[PBE+U] GdIr4Sn6 (I-42m): net magnetization = 0.00 μB/atom
[LAK] Mg2TiGeO6 (R3) (remark: doubtful: it includes the strain energy of another functional's geometry): formation energy = -2.85 eV/atom
[r2SCAN] Fe2PI (R-3m): net magnetization = 0.72 μB/atom
[PET-OMat-S (machine-learned potential)] IrNiSi2 (Pmn21) (remark: without LO-TO splitting): maximum zone-center phonon frequency (no LO-TO splitting) = 456 cm⁻¹
[LDA] NaScSe2 (R-3m): calculated VBM–CBM gap = 1.11 eV
[PBEsol] MnS (P63/mmc): c lattice constant = 5.723 angstrom, mass per unit volume = 5.242 g/cc [experimental value: MnS (Fm-3m): density 4 g/cm³]
[PBE] Cu2O (Pn-3m): cell parameter a = 4.309 angstrom, mass per unit volume = 5.941 g/cc, mean nearest-neighbour (NN) spacing = 1.866 angstrom, shortest O–neighbor distance in the first coordination shell = 1.866 angstrom, longest O bond length in the first coordination shell = 1.866 angstrom [experimental value: a = 4.26 Å (cubic), density 6 g/cm³ (293 to 298 K)]
[RPBE] ordered Sn0.5Ge0.5O2 (Cmmm): cell volume per atom = 11.4 Å3/atom
[BLYP] VNbO4 (Cmmm): net magnetization = 0.30 μB/atom
[MACE-MPA-0 (machine-learned potential)] LaLuFe2O6 (R32): frequency of the lowest Γ-point optical mode (negative values denote imaginary frequencies) = -118.2 cm⁻¹
[PET-MAD-S 1.6 (machine-learned potential)] WCu (P4/nmm), +0.8% biaxial strain in the (100) plane: cell volume per atom = 14.2 Å3/atom
[PBE] YTaO4 (P-4m2): harmonic mean of the directional hole effective masses = 1.346 mₑ